Computed values

Formula & Symmetry & Theory & Remark & Heat of formation [eV atom⁻¹] \\
\hline
Ba3Ag2Zn4 & C2/m & BEEF-vdW & doubtful: it includes the strain energy of another functional's geometry & -0.29 \\
HfTa3Mn2Au18 & I4mm & N12 & doubtful: it includes the strain energy of another functional's geometry & 0.17 \\